[rev-vdW-DF2] Pb₃Si₂C₃ (P3m1, trigonal), 2D sheet, thickness of 2 layers: average nearest-neighbor distance = 2.050 Å, out-of-plane distance between the outermost atoms = 27.56 Å, average spacing between adjacent layers = 15.49 Å
[DFT (PBE)] (112̄0)-oriented Ca₂N surface (R3̄m, rhombohedral), 3.6 Å thick film: average nearest-neighbor distance = 2.203 Å, film thickness (nucleus to nucleus) = 1.889 Å, minimum interatomic distance = 2.203 Å
[DFT (PBEsol)] (110)-oriented B2 RbCl surface, 11.0 Å thick film (remark: doubtful): average nearest-neighbor distance = 3.328 Å
[PBE+D3(BJ)] WSeTe (P63mc), sheet, 2 layers: average nearest-neighbor distance = 2.603 Å, out-of-plane distance between the outermost atoms = 10.15 Å, average spacing between adjacent layers = 6.633 Å
[rev-vdW-DF2] Ti₂CTe₂ (I4/mmm, tetragonal), 2D sheet, thickness of 3 layers: average nearest-neighbor distance = 2.379 Å, out-of-plane distance between the outermost atoms = 17.01 Å, average spacing between adjacent layers = 6.541 Å
[DFT (PBE)] tetragonal LaC2 (I4/mmm), (001) surface, 13.1 Å film: average nearest-neighbor distance = 1.719 Å, film thickness (nucleus to nucleus) = 11.10 Å, minimum interatomic distance = 1.290 Å
[DFT (PBEsol)] (100)-oriented orthorhombic PdSi surface, 11.1 Å thick film: average nearest-neighbor distance = 2.408 Å, film thickness (nucleus to nucleus) = 10.02 Å, minimum interatomic distance = 2.361 Å
[r2SCAN meta-GGA] (001)-oriented PtGe₂ surface (Pnnm, orthorhombic), 5.8 Å thick film: average nearest-neighbor distance = 2.426 Å, film thickness (nucleus to nucleus) = 4.180 Å, minimum interatomic distance = 2.411 Å